molybdenum selenide (MoSe₂), sheet, -1.5% biaxial strain in its plane
functional: PET-MAD-S 1.6 (machine-learned potential)
strain energy: 5.457 meV atom⁻¹
average in-plane stress σ2D (+ tensile, − compressive): -1.796 N/m